a-SiO2 with an OH site density of 4.1 sites/nm², reaction O-H* + MoCl5 → O-MoCl4* + HCl at a full inhibitor layer of 2,2,6,6-tetramethyl-3,5-heptanedione (enol) (bound by Hthd + OH* → C11H19O2* + H2O; 1.4 per nm²), less one molecule per cell,, lateral cell area: 1.45 nm² / rev-vdW-DF2//r2SCAN+rVV10 (remark: not checked against measurements; one patch of a glass that a learned potential made; the slab has a lower form) / reaction energy (from the separated reactants to the separated products): -0.13 eV
step from cyclo[CH(O)CHCHCHCHCH]* and O* (initial state) to cyclo[CCH(O)CHCHCHCH]* and OH* (final state) on the Mo(111) facet / rev-vdW-DF2 / C-H distance in the transition state (breaking bond): 1.53 Å / H-O distance in the transition state (forming bond): 1.16 Å / magnitude of the transition state's imaginary frequency (rigid slab): 996 cm-1 / net Bader charge on the adsorbate in the transition state: -2.22 e / zero-point correction to the forward barrier: -0.08 eV
SiH3CH3* → CH3* + SiH3* step on ruthenium/silicon-terminated CsCl-type RuSi(110) / harmonic transition-state theory on optB88-vdW//rev-vdW-DF2 (remark: the same calculation in rev-vdW-DF2 missed its lab check on barriers; it probably has a faster way to split) / log10 of the forward rate constant in s⁻¹ (200 °C): -1.5 / log10 of the forward rate constant in s⁻¹ (300 °C): 0.9 / log10 of the forward rate constant in s⁻¹ (400 °C): 2.7 / log10 of the backward rate constant in s⁻¹ (300 °C, per site at unit coverages): 6.0 / log10 of the reaction probability per collision from the gas (300 °C): -2.9
clean ruthenium (0001) surface, reaction Hf(NMe2)4 → C8H23HfN4* + H* (by C-H scission; Hf(NMe2)4 = tetrakis(dimethylamido)hafnium) at a full inhibitor layer of ethanol (bound by EtOH → C2H5O* + ½ H2; 5.7 per nm²), 1.57 nm² surface unit cell, gas-phase pressure of 10 Pa / transition-state theory on rev-vdW-DF2//r2SCAN+rVV10 (remark: not checked against measurements; assumes that the H is carried off; the inhibitors move aside, over an unknown barrier; with estimated vibrations) / log10 of the net rate per site in s⁻¹, ignoring competing reactions (150 °C): -20.0 / log10 of the net rate per site in s⁻¹, ignoring competing reactions (250 °C): -17.5 / log10 of the net rate per site in s⁻¹, ignoring competing reactions (350 °C): -15.7
low-density amorphous InGaZnO4 (5.53 g/cm³), O atom (bonded to 1 In, 1 Ga and 2 Zn; 3.00 Å from the defect) at interstitial H (charge -1; as a hydroxyl; nearest metals Zn at 2.4 Å, Zn at 2.6 Å, In at 2.8 Å, Zn at 3.2 Å and In at 3.3 Å) / r²SCAN (remark: not checked against measurements; a learned potential made the glass; metals trap two of the electrons, and in HSE06 such forms are almost never as stable as charge +1; without the cell's charged background, about 0.2 eV higher per unit of positive charge; with the core hole its sign may differ) / initial-state O 1s binding-energy shift (relative to its element's mean in the defect-free film): 0.00 eV / initial-state O 1s binding-energy shift (relative to the same atom without the defect): -0.51 eV
a-HfO2 with an OH site density of 6.7 sites/nm², reaction O-H* + HfCp2Cl2 → O-Hf(C5H5)2Cl* + HCl (HfCp2Cl2 = dichlorobis(cyclopentadienyl)hafnium) at a full inhibitor layer of acetylacetone (enol) (bound by Hacac + OH* → C5H7O2* + H2O; 3.3 per nm²), lateral cell area: 1.19 nm² / rev-vdW-DF2//r2SCAN+rVV10 (remark: not checked against measurements; from a constrained structure, not a true saddle; one patch of a glass that a learned potential made) / transition-state energy (relative to the separated reactants): 3.07 eV / activation barrier (from the adsorbed state): 3.69 eV / shift of the transition-state energy by the inhibitor (inhibited less uninhibited surface, each at its best site): 3.41 eV
CHCHC(CHC)CHC/Ni(111) / rev-vdW-DF2 / shortest bond from adsorbate C to surface Ni: 1.81 Å / longest C-C bond length within the adsorbate: 1.47 Å
layered hexagonal (held flat) AlN with Sc on 27.1% of the cation sites, clamped to the wurtzite phase's (0001) plane at +1% biaxial strain, one quasi-random Al35Sc13N48 cell / r2SCAN+rVV10 / volume per cation site: 20.36 Å³ / c/a ratio: 1.356 / mean in-plane stress (positive if tensile): -21.7 GPa
antipolar Pbca Hf0.5Zr0.5O2 co-doped with 3.12% Gd on the cation sublattice and 1.56% F on the anion sublattice, no applied stress, one SQS realization with cell contents Zr16Hf15GdO63F / r²SCAN (remark: not checked against measurements) / energy relative to the polar Pca21 phase: -11.2 meV per formula unit
V_O–N complex near the a-HfO2/a-In3GaZn2O8 interface, distance from interface 1 into the amorphous In3GaZn2O8: 2.9 Å / HSE06 (remark: one site in one model) / net spin moment (charge state +3): 2 μB / length of the N atom's shortest bond, to O (charge state +3): 1.247 Å / intrinsic atomic orbital (IAO) charge of the N atom (charge state +3): -0.07 e / largest Hirshfeld spin of one atom, on N (charge state +3): 1.11 μB
zinc-blende SiGe in F-43m, P on Ge's site next to P on Si's site, an ordered alloy, charge 0, atom: Ge with 1 P at 2.35 Å and 3 Si at 2.37 to 2.42 Å, 2.4 Å from the defect / r2SCAN ΔSCF (remark: such values missed their lab check; one k-point can split like atoms by about 0.3 eV) / core-level Ge 2p binding-energy shift (relative to the perfect crystal): 0.19 eV / initial-state part of the Ge 2p shift (relative to the perfect crystal): 0.18 eV / final-state (screening) part of the Ge 2p shift (relative to the perfect crystal): 0.01 eV
Ba1 Mg2 Pb2 in P4/nmm, DFT-r2SCAN optimised crystal structure / PBEsol + Boltzmann transport with a constant mean free path (remark: not checked against measurements) / transverse orbital magnetoresistance Δρ/ρ (averaged over three axes, with field times mean free path at 100 T nm): 2.7 % / transverse orbital magnetoresistance Δρ/ρ (averaged over three axes, with field times mean free path at 1000 T nm): 120 % / longitudinal orbital magnetoresistance Δρ/ρ (averaged over three axes, with field times mean free path at 100 T nm): 0.97 % / longitudinal orbital magnetoresistance Δρ/ρ (averaged over three axes, with field times mean free path at 1000 T nm): 16 %